Calculated properties

Pt5Zn3 [Cmmm], Hg substituting for Zn (next to 8 Pt and 4 Zn), 16.7% Hg; DFT-PBEsol; density of states within about 0.4 eV of the Fermi energy: 0.545 states/eV per atom
A15 Mo3Sn; r²SCAN+D3(BJ)-ATM+SOC; density of states within about 0.4 eV of the Fermi energy: 0.551 states/eV per atom